1. CoPd<sub>3</sub>O<sub>6</sub> in Cmmm: r²SCAN+U hole effective mass along the c axis 0.53 m₀, hole effective mass along a 6.3 m₀, hole effective mass along b 24 m₀
2. Ba<sub>6</sub>Fe<sub>25</sub>S<sub>27</sub> in P-4m2: DFT (r2SCAN) effective mass of holes in the a–b plane 7.3 m₀